r²SCAN predicts that K2TlBiF6 (space group R3) has an average Bader volume of K of 20.7 Å^3, an average Bader volume of Tl of 31.9 Å^3, an average Bader volume of Bi of 19.9 Å^3 and an average Bader volume of F of 18.0 Å^3.
r²SCAN+rVV10 predicts that RhBa₂P (space group No. 38) has an average Bader volume of Ba of 28.6 Å^3, an average Bader volume of Rh of 28.1 Å^3 and an average Bader volume of P of 27.9 Å^3.
r²SCAN predicts that Sn₆Au₂PtNi (space group No. 14) has an average Bader volume of Ni of 15.0 Å^3, an average Bader volume of Pt of 24.2 Å^3, an average Bader volume of Au of 24.8 Å^3 and an average Bader volume of Sn of 22.3 Å^3.
r²SCAN predicts that V4Ir2CN (space group P-3m1) has an average Bader volume of V of 8.4 Å^3, an average Bader volume of Ir of 18.9 Å^3, an average Bader volume of C of 9.9 Å^3 and an average Bader volume of N of 9.2 Å^3.
r²SCAN+rVV10 gives HgTl₂Br₂ (space group No. 11) an average Bader volume of Tl of 30.5 Å^3, an average Bader volume of Hg of 34.7 Å^3 and an average Bader volume of Br of 35.2 Å^3.
r²SCAN predicts that PtPd₂B (space group No. 44) has an average Bader volume of Pd of 14.9 Å^3, an average Bader volume of Pt of 17.2 Å^3 and an average Bader volume of B of 6.0 Å^3.
r²SCAN gives Bi₂₄B₂O₃₉ (space group No. 1) an average Bader volume of Bi of 20.3 Å^3, an average Bader volume of B of 1.3 Å^3 and an average Bader volume of O of 14.2 Å^3.
r²SCAN gives Cu3MnSe2S2 (space group Cmm2) an average Bader volume of Cu of 14.0 Å^3, an average Bader volume of Mn of 10.3 Å^3, an average Bader volume of Se of 30.5 Å^3 and an average Bader volume of S of 26.7 Å^3.
r²SCAN predicts that Cs₃U₂O₁₀As (space group No. 15) has an average Bader volume of Cs of 37.8 Å^3, an average Bader volume of U of 14.8 Å^3, an average Bader volume of As of 7.8 Å^3 and an average Bader volume of O of 17.4 Å^3.
r²SCAN+rVV10 predicts that C₇H₃Br₂NO₅ (space group No. 14) has an average Bader volume of C of 8.4 Å^3, an average Bader volume of H of 2.8 Å^3, an average Bader volume of O of 15.6 Å^3, an average Bader volume of N of 6.8 Å^3 and an average Bader volume of Br of 34.7 Å^3.
r²SCAN+rVV10 gives NaTlCaCl6 (space group P-31c) an average Bader volume of Na of 9.6 Å^3, an average Bader volume of Tl of 17.5 Å^3, an average Bader volume of Ca of 13.0 Å^3 and an average Bader volume of Cl of 33.1 Å^3.
r²SCAN+U predicts that Na₂FeU₂(C₂O₄)₆·4H₂O (space group No. 2) has an average Bader volume of Na of 9.4 Å^3, an average Bader volume of Fe of 9.8 Å^3, an average Bader volume of U of 15.7 Å^3, an average Bader volume of H of 1.8 Å^3, an average Bader volume of C of 5.0 Å^3 and an average Bader volume of O of 15.6 Å^3.